Simulation summary

Formula & System & Method & Remark & O K-edge absorption onset shift relative to the same atom without the defect [eV] & Change in oxygen K-edge X-ray absorption centroid energy from that of the same atom without the defect [eV] \\
\hline
amorphous In-Ga-Zn-O (In:Ga:Zn = 3:1:1) & O atom (of a hydroxyl; neighbours In at 2.14 Å (which has 6 O), In at 2.34 Å (6 O), In at 2.43 Å (5 O); H at 0.969 Å; 0.97 Å from the defect) at interstitial H (charge +1; as a hydroxyl; nearest metals In at 2.5 Å, In at 2.8 Å, In at 2.9 Å, In at 3.1 Å and In at 3.1 Å) & r2SCAN with half a core hole & such values missed their lab check; a learned potential made the glass & 2.41 & 1.47 \\